Calculated properties

Within OFR2, CoPd3Se6 [R-3] is found to have an electronic DOS in a window of about ±0.4 eV centered on the Fermi energy of 0.530 states/eV per atom.